1. WGe5C6 (C222): AM05 calculated bandgap 0.00 eV
2. CePdP (P63/mmc): LDA calculated bandgap 0.00 eV
3. ordered Bi2Te2Se0.5S0.5 (P2/m): HSE06+D3(BJ) calculated bandgap 0.44 eV
4. zinc sulfide (P63mc): r2SCAN calculated bandgap 2.71 eV; vs experiment: ZnS (cubic, F-43m): band gap = 3.8 eV (single crystal)
5. Ti3Si4C7 (R3m): RS-DDH+SOC calculated bandgap 1.32 eV
6. Sc4In2GaN7 (R3m): r2SCAN calculated bandgap 1.40 eV
7. TiRhAs (F-43m): HSE06 calculated bandgap 1.66 eV
8. LaAu2Ge2 (I4/mmm): LDA (VWN) calculated bandgap 0.00 eV
9. Mn2AuGe (P4/mmm): AM05 calculated bandgap 0.00 eV
10. AgMn2TlTe4 (I-42m): HSE06 calculated bandgap 1.39 eV
11. BaAu2Al3 (P6/mmm): HSE06 calculated bandgap 0.00 eV
12. ordered Rb0.5K0.5Te0.5Se0.5 (P3m1): DD-RSH-CAM calculated bandgap 2.34 eV